Calculations on CaY2O4 (space group Cmcm) with r2SCAN meta-GGA yield a static dielectric constant κ of 26.6.
Calculations on monoclinic BaAs<sub>2</sub>O<sub>6</sub> (space group C2/c) with r2SCAN meta-GGA yield a static dielectric constant κ of 9.6.